DFT results

## [Ta(C3H2O4)(C3H3O4)(OH)2(H2O)] in water, distorted octahedral, singlet, ligand bound by 3 carboxyl O, protonated at carboxyl O; ligand, in any protonation state: malonate
ωB97M-V/SMD//B3LYP-D4 with no outer waters results
Ta IAO atomic charge: 2.01 e
IAO charge on the C3H2O4 ligand: -1.07 e
IAO charge on the C3H3O4 ligand: -0.53 e
average OH ligand charge (IAO): -0.29 e
IAO charge on the water ligand: 0.16 e
intrinsic atomic orbital (IAO) charge of the most positive hydrogen: 0.444 e

## [Ta(C2H4O2)(OH)3(H2O)] in water, distorted octahedral, singlet, ligand bound by 2 alcohol O; ligand, in any protonation state: ethylene glycol
ωB97M-V/SMD//B3LYP-D4 with no outer waters results
Ta IAO atomic charge: 1.96 e
intrinsic atomic orbital charge on the ethylene glycol ligand: -0.90 e
average OH ligand charge (IAO): -0.41 e
IAO charge on the water ligand: 0.17 e
intrinsic atomic orbital (IAO) charge of the most positive hydrogen: 0.437 e

## [Ta(SO4)(OH)3(H2O)2] in water, distorted octahedral, singlet, ligand bound by 1 sulfuryl O; ligand, in any protonation state: sulfate
ωB97M-V/SMD//B3LYP-D4 with no outer waters results
Ta IAO atomic charge: 2.02 e
IAO charge on the SO4 ligand: -1.36 e
average OH ligand charge (IAO): -0.32 e
mean net charge per inner-sphere water molecule in the intrinsic atomic orbital basis: 0.15 e
intrinsic atomic orbital (IAO) charge of the most positive hydrogen: 0.445 e

## aqueous [TaO(C2H4NO2)(OH)3]⁻, distorted octahedral, singlet, ligand bound by 1 amine N and 1 carboxyl O; ligand, in any protonation state: glycinate
ωB97M-V/SMD//B3LYP-D4 with no outer waters results
Ta IAO atomic charge: 1.87 e
intrinsic atomic orbital charge on the glycinate ligand: -0.54 e
oxo oxygen partial charge from intrinsic atomic orbital analysis: -0.85 e
average OH ligand charge (IAO): -0.49 e
intrinsic atomic orbital (IAO) charge of the most positive hydrogen: 0.404 e

## [Ta(C5H7O2)(OH)4] in water, octahedral, singlet, ligand bound by 2 carbonyl O; ligand, in any protonation state: acetylacetonate
ωB97M-V/SMD//B3LYP-D4 with no outer waters results
Ta IAO atomic charge: 1.98 e
intrinsic atomic orbital charge on the acetylacetonate ligand: -0.37 e
average OH ligand charge (IAO): -0.40 e
intrinsic atomic orbital (IAO) charge of the most positive hydrogen: 0.418 e

## [TaOCl2(OH)3]2- in aqueous media, distorted octahedral coordination, spin singlet
ωB97M-V/SMD//B3LYP-D4 with no outer waters results
Ta IAO atomic charge: 1.75 e
IAO charge per coordinated Cl (avg.): -0.70 e
average OH ligand charge (IAO): -0.51 e
oxo oxygen partial charge from intrinsic atomic orbital analysis: -0.82 e
intrinsic atomic orbital (IAO) charge of the most positive hydrogen: 0.385 e

## [Ta(O2)(OH)5]2- in aqueous media, distorted pentagonal bipyramidal, singlet, ligand bound by 2 O; ligand, in any protonation state: peroxide
ωB97M-V/SMD//B3LYP-D4 with no outer waters results
Ta IAO atomic charge: 1.91 e
IAO charge on the O2 ligand: -1.12 e
average OH ligand charge (IAO): -0.56 e
intrinsic atomic orbital (IAO) charge of the most positive hydrogen: 0.383 e

## [Ta(CH3O3S)(OH)4(H2O)] in water, distorted octahedral, singlet, ligand bound by 1 sulfuryl O; ligand, in any protonation state: methanesulfonate
ωB97M-V/SMD//B3LYP-D4 with no outer waters results
Ta IAO atomic charge: 1.99 e
intrinsic atomic orbital charge on the methanesulfonate ligand: -0.66 e
average OH ligand charge (IAO): -0.38 e
IAO charge on the water ligand: 0.19 e
intrinsic atomic orbital (IAO) charge of the most positive hydrogen: 0.444 e

## aqueous [TaO(C3H2O4)(OH)2(H2O)]⁻, distorted octahedral, singlet, ligand bound by 2 carboxyl O; ligand, in any protonation state: malonate
ωB97M-V/SMD//B3LYP-D4 with no outer waters results
Ta IAO atomic charge: 1.89 e
intrinsic atomic orbital charge on the malonate ligand: -1.33 e
average OH ligand charge (IAO): -0.45 e
IAO charge on the water ligand: 0.13 e
oxo oxygen partial charge from intrinsic atomic orbital analysis: -0.79 e
intrinsic atomic orbital (IAO) charge of the most positive hydrogen: 0.433 e